Simulation summary

HSE06 hybrid DFT run on N replacing O near the interface of an amorphous HfO₂ layer on amorphous InGaZn₄O₇, at a depth of 0.8 Å in amorphous InGaZn₄O₇ from interface 2, with 1 Hf, 1 In and 2 Zn nearest neighbors (remark: one site in one model; a metastable level; the glass itself may hold the carrier; includes a wider rearrangement of the stack; not converged with the cell's size; this method missed its lab check) finished: Fermi level above the amorphous HfO₂ VBM at which charge states +2 and +1 have equal formation energy = 2.35 eV, Ec − E(+2/+1), amorphous HfO₂ = 3.20 eV
HISS run on vacant O site near the boundary between non-crystalline HfO₂ and non-crystalline Al₂O₃, within a-HfO₂, 3.0 Å beyond interface 1, first shell of 3 Hf (remark: one site in one model; a metastable level in HSE06; not converged with the cell's size; a lower structure may be missing; the same calculation in HSE06 missed its lab check) finished: Fermi level above the amorphous HfO₂ VBM at which charge states +2 and +1 have equal formation energy = 4.81 eV
r2SCAN meta-GGA run on oxygen-vacancy–chlorine complex near the interface of an amorphous HfO₂ film on amorphous SiO₂, 1.2 angstroms inside the HfO₂ (amorphous) from interface 1 (remark: one site in one model; a metastable level in HSE06; the glass itself may hold the carrier; the same calculation in HSE06 missed its lab check) finished: Fermi level above the amorphous HfO₂ VBM at which charge states 0 and -1 have equal formation energy = 3.92 eV